Formula	Symmetry	System	Theory	Remark	Result
YFeF6	#225	(110)-oriented surface, 8.7 Å thick layer	HSE06	-	net moment 0.62 μB per atom
Pt (platinum)	-	substitutional Sb (Sb(Pt)), 1 out of 27	PBEsol	doubtful	substitution energy -0.72 eV
ordered Ga0.75Al0.25P0.75Sb0.25	#160	(11-20)-oriented surface, 4.0 Å thick layer	sX-LDA	-	calculated smallest direct gap 2.223 eV
Ti2VSi2Ge	Cmmm	(100) surface, 10.6 Å film	LDA	-	density of states within about 0.2 eV of the Fermi level 0.694 states/eV per atom
RbKAuP	Amm2	Si substituting for P (4-fold site), 1 in 8	r2SCAN	-	net spin moment of the cell 1 μB; largest spin moment on one atom 0.194 μB
Ga5NAs4	#44	(100)-oriented surface, 7.7 Å thick layer	HSE06	-	electron affinity 3.68 eV
PtTe5	P2/m	(100) surface, 15.3 Å film	HISS	doubtful	density of states within about 0.2 eV of the Fermi level 0.364 states/eV per atom
Ta2Nb2CrN5	#107	(110)-oriented surface, 8.6 Å thick layer	r2SCAN	not the ground state	calculated band gap 0.00 eV